First-principles data

- fluorinated (001) surface of monoclinic ZrO₂ with a bridging F coverage of 7.5 nm⁻², surface Zr atom (bonded to 4 O and 2 F, and to Cl of the adsorbate; 0.9 Å below the adsorbate-free surface's top heavy atom) beside reacted SiMe3Cl (split into C3H9Si (on O) and Cl (on Zr)), θ = 0.93 nm⁻²: HSE06 ΔSCF on r2SCAN+rVV10 geometries (remark: its lab check passed, but had no case like this; other products may be lower; less sure for a transition metal in a compound) Zr 3d5/2 core-level shift with respect to the substrate line 0.49 eV